With rev-vdW-DF2, we obtain for the reaction Ru(CH2CHCH2)2(cod)* → Ru(cyclo[CCH2CH2CHCHCH2CH2CH])(CH2CHCH2)2* + H* on Ru(0001) (cod: 1,5-cyclooctadiene) (remark: this method puts whole depositions too far uphill) a reaction energy (each species adsorbed separately) of -2.40 eV.

With r2SCAN+rVV10//rev-vdW-DF2, we obtain for the reaction cyclo[C(CC)CHCHCHCH]* → CHCHCHCHCCC* on Mo(110) (remark: not checked against measurements) a reaction energy (each species adsorbed separately) of -0.21 eV.

Calculations on the reaction C-H* + RuO4 → C-(RuO4·H)* at a full inhibitor layer of octylphosphonic acid (bound by OctPO3H2 + OH* → PC8H18O3* + H2O; 0.7 per nm²) on methylated amorphous SiO2 (a model of SiOCH), with 2.8 Si-CH3 and 1.4 OH per nm² (1.45 nm² cell) with rev-vdW-DF2//r2SCAN+rVV10 (remark: not checked against measurements; one patch of a glass that a learned potential made; the slab may have a lower form) yield a reaction energy (from the separated reactants to the adsorbed products) of -0.72 eV.